| Compound | Case | Theory | Remark | Result |
|---|---|---|---|---|
| unsupported 6-cation-layer (001) slab cleaved from ferroelectric o-HfO2 (Pca21) | polar axis c, 1×2 cell, with 2 × (OH⁻ added on the positive face and H⁺ added on the negative face), doped with 1 N for O and 1 F for O per 52 Å² cell, dopants in the outermost cation layer at the polarization's negative face | r²SCAN+rVV10 | not checked against measurements | mean change on doping in the bond vectors of cation layer 1, counted from the polarization's positive face 0.00 Å; mean change on doping in the bond vectors of cation layer 2, counted from the polarization's positive face 0.00 Å; mean change on doping in the bond vectors of cation layer 3, counted from the polarization's positive face 0.01 Å; mean change on doping in the bond vectors of cation layer 4, counted from the polarization's positive face 0.02 Å; mean change on doping in the bond vectors of cation layer 5, counted from the polarization's positive face 0.07 Å; mean change on doping in the bond vectors of cation layer 6, counted from the polarization's positive face 0.22 Å |
| free-standing (101) slab of tetragonal (P42/nmc) Hf0.5Zr0.5O2 with 6 cation layers | indexed on a 3.6 × 3.6 × 5.2 Å cell, Hf and Zr in alternate planes, bare, doped with 1 N for O and 1 F for O per 45 Å² cell, dopants in the outermost cation layer | r²SCAN+rVV10 | not checked against measurements; the doped film is only metastable | mean doping-induced bond-vector change in cation layer 1 from the dopant-side face 0.25 Å; mean doping-induced bond-vector change in cation layer 2 from the dopant-side face 0.11 Å; mean doping-induced bond-vector change in cation layer 3 from the dopant-side face 0.03 Å; mean doping-induced bond-vector change in cation layer 4 from the dopant-side face 0.01 Å; mean doping-induced bond-vector change in cation layer 5 from the dopant-side face 0.00 Å; mean doping-induced bond-vector change in cation layer 6 from the dopant-side face 0.01 Å |